Compound; Symmetry; Functional; Remark; Bulk modulus [GPa]
As₂Ca₄Cs₄PSb; I4mm; PET-MAD-S 1.6 (machine-learned potential); -; 20
Nb₂Os₃Rh₆Ta; C2/m; DFT-PBEsol; -; 309
Co₄Ge₂Ni₃; P-3m1; DFT-PBEsol; -; 215
BaO₄Pb₂Sr; Cmmm; MACE-MPA-0 (machine-learned potential); -; 80
Bi₄C₅; R3c; rVV10; -; 44
Cd₂Co₄InMn; Pmmm; DFT-PBEsol; -; 142
Ag₃IrSc₄; P4/mmm; PET-OMat-S (machine-learned potential); -; 93
AlNbO₄; Pnc2; SevenNet-l3i5 (machine-learned potential); -; 184
ordered CrSn₁.₅Ge₀.₅; Amm2; DFT-PBEsol; doubtful: it relaxed to a cell whose proportions differ from the given one's by over 8%; 118
CHfN₃Ti₃; Pm-3m; DFT (LDA); -; 308
GaLaSe₂; Pmn2₁; PET-OMat-S (machine-learned potential); -; 54
Nb5Mn; Cmmm; PET-OMat-S (machine-learned potential); -; 180